First-principles data

Ca3Cu2O6Sr (space group #8) by DFT (r2SCAN) => E above hull 11 meV atom⁻¹, E_coh 5.12 eV per atom, ρ_calc 4.61 g/cc
C2H6NiO6 (space group #14) by r2SCAN+U+rVV10 => E above hull 80 meV atom⁻¹, ρ_calc 2.29 g/cc
As2K3O8Y (space group #164) by DFT (r2SCAN) => E above hull 10 meV atom⁻¹, E_coh 4.73 eV per atom, ρ_calc 3.61 g/cc
Na3CrSiO4(CO3) (space group P21/m) by r2SCAN+U => E above hull 16 meV atom⁻¹, ρ_calc 3.05 g/cc